At the r²SCAN+D3(BJ) level, NbMoSSe₃ in P3m1 shows a formation energy of -0.94 eV atom⁻¹. According to MACE-MPA-0 (machine-learned potential), Y₄O in Pm-3m has a volume of 24.8 Å3/atom.